Calculated properties

[r2SCAN+rVV10] ZrAl₃ (001) on a tetragonal BaTiO₃ (100) substrate: shortest distance across = 1.89 Å, interface dipole = -0.0734 eV